Relaxed structures from a DFT study of these cases:
- the reaction Sn* + 4 F* → Sn vacancy + SnF4(g) at a top Sn atom (originally bonded to 5 O and 1 F) on fluorinated rutile SnO2(110), with 9.3 F per nm²
- the reaction Sn* + 4 F* + 3 NH3(g) → Sn vacancy + SnF(NH2)3(g) + 3 HF(g) at a top Sn atom (originally bonded to 5 O and 1 F) on fluorinated rutile SnO2(110), with 9.3 F per nm²
- a top Sn atom (originally bonded to 5 O and 1 F) carrying 2 NH2 (the surface has 2 F fewer) on fluorinated rutile SnO2(110), with 9.3 F per nm²

They can include metastable forms and reference structures, such as a clean host or a free molecule. Learned potentials proposed many of the starting structures, and made any amorphous part.

A slab (F21H6N3O84Sn48), relaxed in r2SCAN+rVV10 with the first 78 atoms held:
162
Lattice="11.7086 0 0 4.0184 10.9974 0 0 0 35" pbc="T T F"
F 2.622 1.834 6.001
F 5.241 3.667 6.001
F 7.865 5.499 6.001
F 10.487 7.33 6.001
F 13.108 9.16 6
F 4.019 10.996 6
F 7.162 0.92 6.77
F 9.783 2.751 6.77
F 12.404 4.586 6.769
F 3.317 6.419 6.77
F 5.939 8.251 6.77
F 8.559 10.085 6.769
Sn 11.705 0.003 7.896
Sn 2.618 1.837 7.897
Sn 5.239 3.67 7.898
Sn 7.86 5.502 7.898
Sn 10.481 7.336 7.897
Sn 13.102 9.168 7.897
O 9.626 0.187 8.003
O 4.697 1.655 8.011
O 12.247 2.02 8.004
O 7.318 3.487 8.01
O 3.159 3.853 8.006
O 9.939 5.321 8.011
O 5.781 5.686 8.006
O 12.56 7.154 8.012
O 8.402 7.519 8.005
O 3.473 8.987 8.01
O 11.023 9.352 8.005
O 6.094 10.82 8.011
Sn 5.851 0.004 8.1
Sn 8.472 1.837 8.101
Sn 11.093 3.67 8.098
Sn 13.714 5.503 8.1
Sn 4.627 7.336 8.1
Sn 7.248 9.169 8.099
O 7.161 0.921 9.353
O 9.782 2.755 9.352
O 12.402 4.587 9.352
O 3.316 6.42 9.352
O 5.937 8.254 9.352
O 8.558 10.087 9.352
O 11.704 0.006 9.982
O 2.617 1.838 9.983
O 5.239 3.671 9.983
O 7.86 5.503 9.983
O 10.481 7.336 9.983
O 13.102 9.17 9.983
Sn 1.308 0.92 11.277
Sn 3.929 2.753 11.277
Sn 6.55 4.586 11.278
Sn 9.171 6.419 11.278
Sn 11.792 8.252 11.277
Sn 14.413 10.085 11.277
O 9.217 0.772 11.363
Sn 7.162 0.921 11.416
O 5.106 1.071 11.364
O 11.839 2.604 11.364
Sn 9.783 2.753 11.415
O 7.727 2.903 11.363
O 2.751 4.437 11.364
Sn 12.404 4.586 11.414
O 10.348 4.736 11.364
O 5.373 6.27 11.362
Sn 3.317 6.42 11.415
O 12.969 6.569 11.362
O 7.994 8.103 11.363
Sn 5.938 8.252 11.415
O 3.882 8.402 11.363
O 10.614 9.936 11.362
Sn 8.559 10.085 11.415
O 6.503 10.235 11.362
O 11.706 0.004 12.594
O 2.618 1.837 12.595
O 5.239 3.671 12.595
O 7.86 5.504 12.595
O 10.482 7.336 12.595
O 13.102 9.169 12.594
O 9.784 2.761 13.448
O 12.41 4.557 13.45
O 7.164 0.925 13.468
O 3.335 6.393 13.451
O 5.95 8.228 13.451
O 8.571 10.08 13.45
Sn 2.613 1.823 14.624
Sn 5.231 3.667 14.627
Sn 7.871 5.505 14.628
O 12.544 7.17 14.635
Sn 10.5 7.34 14.646
O 3.462 8.995 14.623
Sn 13.116 9.155 14.639
O 6.084 10.838 14.648
Sn 4.031 10.962 14.643
O 9.655 0.169 14.719
O 4.678 1.679 14.687
O 12.257 1.959 14.716
O 7.284 3.527 14.676
O 3.18 3.804 14.694
O 9.927 5.361 14.684
O 5.811 5.643 14.702
O 8.442 7.485 14.703
O 11.055 9.325 14.677
Sn 8.469 1.87 14.754
Sn 11.091 3.662 14.778
Sn 13.715 5.496 14.757
Sn 4.632 7.321 14.776
Sn 7.254 9.157 14.754
Sn 9.875 10.994 14.779
O 12.413 4.572 16.046
O 7.167 0.932 16.114
O 9.74 2.823 16.079
O 3.32 6.396 16.066
O 5.955 8.235 16.062
O 8.539 10.093 16.056
O 2.609 1.797 16.68
O 5.239 3.632 16.691
O 7.883 5.49 16.687
O 10.539 7.363 16.718
O 13.153 9.103 16.661
O 4.09 10.822 16.711
H 8.809 0.383 16.98
H 10.209 0.952 16.96
N 9.498 0.721 17.666
Sn 1.294 0.87 17.921
Sn 3.883 2.752 17.923
Sn 6.546 4.588 17.921
Sn 9.209 6.427 17.917
O 11.848 2.537 17.977
O 2.764 4.374 18.037
O 10.346 4.785 18.039
O 5.397 6.194 18.034
O 8.03 8.044 18.028
Sn 11.853 8.278 18.036
O 10.6 9.936 17.978
O 4.974 1.092 18.081
O 7.661 2.929 18.064
Sn 12.409 4.547 18.114
O 12.951 6.524 18.052
Sn 5.972 8.196 18.147
O 3.939 8.323 18.073
Sn 14.433 9.884 18.13
Sn 8.544 10.035 18.132
O 6.495 10.225 18.094
Sn 6.978 0.971 18.218
Sn 3.305 6.374 18.162
Sn 9.741 2.83 18.279
F 7.88 5.498 19.246
F 2.576 1.826 19.264
F 5.237 3.621 19.265
F 10.448 7.335 19.294
O 13.072 9.135 19.33
F 4.065 10.98 19.324
F 12.346 4.416 20.029
F 8.704 10.096 20.042
N 7.58 0.851 20.131
F 3.37 6.275 20.061
F 6.022 8.176 20.051
N 9.736 2.887 20.282
H 11.246 10.98 20.528
H 10.643 3.208 20.613
H 7.178 1.623 20.658
H 9.527 1.973 20.671

A slab (F21H6N3O84Sn48), relaxed in r2SCAN+rVV10 with the first 78 atoms held:
162
Lattice="11.7086 0 0 4.0184 10.9974 0 0 0 35" pbc="T T F"
F 2.622 1.834 6.001
F 5.241 3.667 6.001
F 7.865 5.499 6.001
F 10.487 7.33 6.001
F 13.108 9.16 6
F 4.019 10.996 6
F 7.162 0.92 6.77
F 9.783 2.751 6.77
F 12.404 4.586 6.769
F 3.317 6.419 6.77
F 5.939 8.251 6.77
F 8.559 10.085 6.769
Sn 11.705 0.003 7.896
Sn 2.618 1.837 7.897
Sn 5.239 3.67 7.898
Sn 7.86 5.502 7.898
Sn 10.481 7.336 7.897
Sn 13.102 9.168 7.897
O 9.626 0.187 8.003
O 4.697 1.655 8.011
O 12.247 2.02 8.004
O 7.318 3.487 8.01
O 3.159 3.853 8.006
O 9.939 5.321 8.011
O 5.781 5.686 8.006
O 12.56 7.154 8.012
O 8.402 7.519 8.005
O 3.473 8.987 8.01
O 11.023 9.352 8.005
O 6.094 10.82 8.011
Sn 5.851 0.004 8.1
Sn 8.472 1.837 8.101
Sn 11.093 3.67 8.098
Sn 13.714 5.503 8.1
Sn 4.627 7.336 8.1
Sn 7.248 9.169 8.099
O 7.161 0.921 9.353
O 9.782 2.755 9.352
O 12.402 4.587 9.352
O 3.316 6.42 9.352
O 5.937 8.254 9.352
O 8.558 10.087 9.352
O 11.704 0.006 9.982
O 2.617 1.838 9.983
O 5.239 3.671 9.983
O 7.86 5.503 9.983
O 10.481 7.336 9.983
O 13.102 9.17 9.983
Sn 1.308 0.92 11.277
Sn 3.929 2.753 11.277
Sn 6.55 4.586 11.278
Sn 9.171 6.419 11.278
Sn 11.792 8.252 11.277
Sn 14.413 10.085 11.277
O 9.217 0.772 11.363
Sn 7.162 0.921 11.416
O 5.106 1.071 11.364
O 11.839 2.604 11.364
Sn 9.783 2.753 11.415
O 7.727 2.903 11.363
O 2.751 4.437 11.364
Sn 12.404 4.586 11.414
O 10.348 4.736 11.364
O 5.373 6.27 11.362
Sn 3.317 6.42 11.415
O 12.969 6.569 11.362
O 7.994 8.103 11.363
Sn 5.938 8.252 11.415
O 3.882 8.402 11.363
O 10.614 9.936 11.362
Sn 8.559 10.085 11.415
O 6.503 10.235 11.362
O 11.706 0.004 12.594
O 2.618 1.837 12.595
O 5.239 3.671 12.595
O 7.86 5.504 12.595
O 10.482 7.336 12.595
O 13.102 9.169 12.594
O 7.133 0.921 13.4
O 9.762 2.756 13.445
O 12.411 4.601 13.452
O 3.312 6.427 13.461
O 5.945 8.259 13.46
O 8.568 10.107 13.469
O 9.661 0.16 14.628
Sn 2.611 1.843 14.636
Sn 7.852 5.515 14.634
Sn 10.486 7.334 14.622
Sn 13.103 9.192 14.634
O 4.654 1.698 14.709
Sn 8.416 1.809 14.733
O 12.257 1.981 14.698
O 7.293 3.545 14.687
Sn 5.24 3.668 14.655
Sn 11.091 3.669 14.719
O 3.178 3.828 14.697
O 9.914 5.351 14.691
O 5.798 5.66 14.698
O 12.549 7.193 14.739
O 8.431 7.493 14.698
O 3.453 9.015 14.697
O 11.05 9.3 14.692
O 6.053 10.855 14.742
Sn 15.709 10.995 14.657
Sn 5.89 0.035 14.81
Sn 13.72 5.507 14.788
Sn 4.631 7.342 14.775
Sn 7.26 9.184 14.766
O 7.207 0.908 16.021
O 9.771 2.72 16.001
O 12.384 4.561 16.064
O 3.335 6.413 16.082
O 5.941 8.27 16.08
O 8.577 10.097 16.069
O 2.566 1.862 16.705
O 5.241 3.674 16.734
O 7.861 5.537 16.708
O 10.489 7.316 16.692
O 13.122 9.259 16.707
O 11.576 0.018 16.78
Sn 1.261 0.929 17.936
Sn 11.865 8.197 17.869
Sn 3.932 2.716 17.982
Sn 9.679 2.856 17.968
Sn 6.562 4.591 17.988
Sn 9.146 6.478 17.955
O 12.983 6.542 18.01
O 11.773 2.59 18.111
O 2.776 4.378 18.078
Sn 12.414 4.556 18.148
O 10.311 4.788 18.103
O 5.411 6.255 18.081
O 8.019 8.153 18.088
O 3.84 8.421 18.111
Sn 14.348 10.054 18.146
Sn 8.548 10.181 18.112
O 6.481 10.288 18.082
Sn 3.346 6.385 18.162
Sn 5.934 8.278 18.162
O 10.537 9.694 18.311
O 4.935 1.094 18.35
O 7.787 3.122 18.377
N 9.582 0.966 18.887
H 8.627 0.934 19.327
F 2.441 1.902 19.307
F 5.204 3.728 19.325
F 7.842 5.698 19.328
F 10.526 7.218 19.303
O 12.867 9.214 19.367
F 4.209 10.888 19.383
H 10.202 1.061 19.694
H 6.547 1.39 19.856
F 12.318 4.581 20.064
F 3.281 6.393 20.072
F 5.975 8.297 20.074
F 8.862 9.963 20.193
Sn 11.002 9.934 20.291
N 7.252 0.914 20.419
H 7.24 1.286 21.361
H 11.831 8.041 21.743
N 11.186 8.805 21.926
H 10.29 8.395 22.169
